Task: estimate the RPBE//rev-vdW-DF2 result for HF(a) → F(a) + H(a) on the Mo(110) surface predosed with carbon to a coverage of 11.6 atoms/nm² (cell cross-section 1.12 nm^2) (remark: not checked against measurements; the surface itself rearranges; the layer rearranges into a lower form than its reference; an adsorbed state may be short-lived; the layer has a lower arrangement that the search missed; the search may have missed a lower arrangement of the layer; may include a further rebuilding of the surface).
Answer: ΔrE for separately adsorbed species -1.71 eV

Task: estimate the rev-vdW-DF2 result for the reaction Al(CH3CH(CH2)CH3)2(EtCp)* → Al(CH3CH(CH2)CH3)2* + (EtCp)* on Al/Ir-terminated IrAl(110) (remark: this method puts whole depositions too far uphill).
Answer: ΔrE for separately adsorbed species -0.14 eV

Q: What does optB88-vdW//rev-vdW-DF2 give for *CH3CH2C → *CH3CHC + *H over Rh(211) (remark: not checked against measurements)?
A: The ΔrE for separately adsorbed species is 0.00 eV.

Q: What does r2SCAN+rVV10//rev-vdW-DF2 give for the reaction Ru(Me-amd)2* → Ru(Me-amd)* + Me-amd* on Ru(10-11) (Me-amd: N,N'-dimethylacetamidinate) (remark: this method puts whole depositions too far uphill)?
A: The ΔrE for separately adsorbed species is -0.02 eV.

Q: What does r2SCAN+rVV10 give for the reaction O-[C3H9Si]* + Hf(NMe2)4 → O-Hf(NMe2)3* + [C3H9Si]NMe2 (Hf(NMe2)4 = tetrakis(dimethylamido)hafnium) at a full inhibitor layer of (dimethylamino)trimethylsilane (bound by SiMe3(NMe2) + H* → SiC3H9* + C2H7N; 3.4 per nm²), less one molecule per cell, on amorphous TiO2 with 4.1×10¹⁴ OH/cm² (simulation cell cross-section 1.46 nm²) (remark: not checked against measurements; one patch of a glass that a learned potential made)?
A: The reaction energy from the separated reactants to the adsorbed products is -0.53 eV and the overall reaction energy, separated reactants to separated products is -0.47 eV.

Task: estimate the r2SCAN+rVV10//rev-vdW-DF2 result for the reaction CH3N(CH2)CH2O* → CH3N(CH2)CH2* + O* on Cu(111) (remark: not checked against measurements).
Answer: ΔrE for separately adsorbed species 0.52 eV

Task: estimate the r2SCAN+rVV10 result for the reaction O-H* + Ru(EtCp)2 → O-Ru(EtCp)* + EtCpH (Ru(EtCp)2 = bis(ethylcyclopentadienyl)ruthenium) at a full inhibitor layer of butanal (bound by butanal + H* → C4H9O*; 3.0 per nm²), less one molecule per cell, on hydroxylated m-ZrO2(-111) with 4.5 bridging OH/nm² (simulation cell cross-section 1.33 nm²) (remark: not checked against measurements).
Answer: reaction energy from the separated reactants to the adsorbed products 1.26 eV

Task: estimate the RPBE//rev-vdW-DF2 result for scission of surface-bound SiH2CH3 into surface-bound CH3 and SiH2 on the Co/Si termination of CoSi2(110) (remark: not checked against measurements).
Answer: ΔrE for separately adsorbed species 0.44 eV

Q: What does r2SCAN+rVV10 give for the reaction C2H5S* → C2H5* + S* at a full inhibitor layer of diethyl sulfide (bound by Et2S → C2H5S* + C2H5*; 2.7 per nm²) on bare (110) face of tungsten (simulation cell cross-section 1.48 nm²) (remark: this method missed its lab check on layers' densities and losses; the products may lie far above their lowest places)?
A: The E_rxn, adsorbed final state is -0.90 eV.

Task: estimate the r2SCAN+rVV10//rev-vdW-DF2 result for breakdown of CH2C already adsorbed on Al/Rh-terminated RhAl(110) into CH2* and adsorbed C (remark: not checked against measurements).
Answer: ΔrE for separately adsorbed species 1.43 eV

Q: What does rev-vdW-DF2 give for CH2OH(a) → CHOH(a) + H(a) on the Al-terminated (110) face of Al3Ti (remark: not checked against measurements)?
A: The ΔrE for separately adsorbed species is 0.70 eV.

Task: estimate the optB88-vdW//rev-vdW-DF2 result for the reaction Al(CH3CH(CH2)CH3)* → Al* + CH3CH(CH2)CH3* on Al-terminated γ-TiAl(110) (remark: this method puts whole depositions too far uphill).
Answer: ΔrE for separately adsorbed species 1.06 eV